Within rev-vdW-DF2, NH2(ads) on PhEt/Mo(110) (PhEt coverage 1.7 nm⁻²) (1.75 nm² cell, PhEt: ethylbenzene) (remark: this method missed its lab check on clean surfaces; the search may have missed a lower arrangement of the layer; the clean surface's cell may differ in width) is found to have a change in adsorption energy from the clean surface (positive if weaker) of 0.13 eV.
atomic O adsorbed on Ru(0001) precovered with 1.9 chd per nm² (1.59 nm² cell, chd: 1,3-cyclohexadiene) was studied in optB88-vdW//rev-vdW-DF2 (remark: the same calculation in rev-vdW-DF2 missed its lab check on clean surfaces; the clean surface's cell may differ in width), where its change in adsorption energy from the clean surface (positive if weaker) equals -0.12 eV.
Within optB88-vdW//rev-vdW-DF2, rhodium acetylacetonate Rh(acac)3 on rhodium (111) precovered with silicon at 15.9 atoms/nm² (1.57 nm² cell, acac: acetylacetonate) (remark: the same calculation in rev-vdW-DF2 missed its lab check on clean surfaces; it binds differently on the clean surface) is found to have a change in adsorption energy from the clean surface (positive if weaker) of 1.66 eV.
MeCp-precovered Ir(111) (1.9 ligands/nm²) with adsorbed HCHO (supercell area of 1.61 nm²) was studied in rev-vdW-DF2 (remark: this method missed its lab check on clean surfaces; an adsorbed state may be short-lived; the clean surface's cell may differ in width), where its change in adsorption energy from the clean surface (positive if weaker) equals 0.08 eV.
the SiH3N(CH3)2 adsorbate on the NiSi(111) slab with mixed Ni–Si termination and a pre-existing adlayer of 1.7 CH2CHCH2 units per nm² (supercell area of 1.16 nm²) was studied in optB88-vdW//rev-vdW-DF2 (remark: the same calculation in rev-vdW-DF2 missed its lab check on clean surfaces; an adsorbed state may be short-lived; it may split as it lands; it binds differently on the clean surface), where its change in adsorption energy from the clean surface (positive if weaker) equals 0.37 eV.
Within r2SCAN+rVV10//rev-vdW-DF2, Cu(hfac)(vtms) adsorbed on Al-terminated θ-CuAl2(001) precovered with 21.9 Cu per nm² (1.83 nm² cell, hfac: hexafluoroacetylacetonate, vtms: vinyltrimethylsilane, SiC5H12) (remark: the same calculation in rev-vdW-DF2 missed its lab check on clean surfaces; the surface itself rearranges; the layer rearranges into a lower form than its reference; it may split as it lands; the layer is metastable; it binds differently on the clean surface) is found to have a change in adsorption energy from the clean surface (positive if weaker) of 0.63 eV.